Formula; System; Method; Remark; Result
pristine Ru(0001); "reaction Hf(NO3)4 → HfN4O12* (with its ring open) at a full inhibitor layer of bis(dimethylamino)dimethylsilane (bound by SiMe2(NMe2)2 → SiC6H17N2* + ½ H2; 1.9 per nm²), less one molecule per cell,, 1.57 nm² cell"; optB88-vdW//r²SCAN+rVV10; "not checked against measurements; other bonds change too"; reaction energy with the products still adsorbed, referenced to the separated reactants -6.73 eV
surface reaction CH3OH(ads) + I(ads) → CH3O(ads) + HI(ads) on Mo(321); -; optB88-vdW//rev-vdW-DF2; not checked against measurements; ΔE of reaction with adsorbates at infinite separation 0.70 eV